Simulation summary

4H-SiC, Be_Si center, 4H polytype, charge 0, spin 1, on the hexagonal site of Si, about Cs symmetry, nucleus: Si with 4 C at 1.87 to 1.90 Å, 1.87 Å from the atom with the most spin, mean of 2 alike, the lower in isotropic coupling's size of 2 such
functional: HSE06
remark: the isotropic part lacks core polarization
isotropic hyperfine constant a(²⁹Si): 10.3 MHz
²⁹Si anisotropic HFCC A_aniso (A∥ = A_iso + 2A_aniso): -0.85 MHz

diamond cubic Si in Fd-3m, As_Si–Se_Si pair, charge 0, spin 1/2, about C3v symmetry, nucleus: Si with 4 Si at 2.36 Å, 3.68 Å from the atom with the most spin, mean of 6 alike
functional: HSE06
remark: probably depends on the cell's size; the isotropic part lacks core polarization
isotropic hyperfine constant a(²⁹Si): -14.6 MHz
²⁹Si anisotropic HFCC A_aniso (A∥ = A_iso + 2A_aniso): -0.69 MHz